Formula, Space group, Theory, Result
hexagonal BaCuIn, #187, DFT-PBEsol, "resistivity times mean free path, ρλ (mean over directions) 14.67 10⁻¹⁶ Ω m²; resistivity times mean free path, ρλ (in the basal plane) 15.89 10⁻¹⁶ Ω m²; resistivity times mean free path, ρλ (along c) 12.72 10⁻¹⁶ Ω m²; Poisson's ratio (Hill average) 0.364; longitudinal speed of sound in a polycrystal 2.938 km/s; transverse speed of sound in a polycrystal 1.359 km/s"
YHfP2, R-3m, DFT-PBEsol, "resistivity times mean free path, ρλ (mean over directions) 13.89 10⁻¹⁶ Ω m²; resistivity times mean free path, ρλ (in the basal plane) 13.80 10⁻¹⁶ Ω m²; resistivity times mean free path, ρλ (along c) 14.08 10⁻¹⁶ Ω m²; Poisson's ratio (Hill average) 0.239; longitudinal speed of sound in a polycrystal 5.623 km/s; transverse speed of sound in a polycrystal 3.292 km/s"
MgTi2Pt2, Immm, DFT-PBEsol, "resistivity times mean free path, ρλ (mean over directions) 14.50 10⁻¹⁶ Ω m²; Poisson's ratio (Hill average) 0.361; longitudinal speed of sound in a polycrystal 4.593 km/s; transverse speed of sound in a polycrystal 2.139 km/s; elastic Debye temperature 281.4 K"
tetragonal WNi2Au, #123, DFT-PBEsol, "resistivity times mean free path, ρλ (mean over directions) 8.510 10⁻¹⁶ Ω m²; resistivity times mean free path, ρλ (in the basal plane) 7.764 10⁻¹⁶ Ω m²; resistivity times mean free path, ρλ (along c) 10.53 10⁻¹⁶ Ω m²; Poisson's ratio (Hill average) 0.342; longitudinal speed of sound in a polycrystal 4.681 km/s; transverse speed of sound in a polycrystal 2.294 km/s"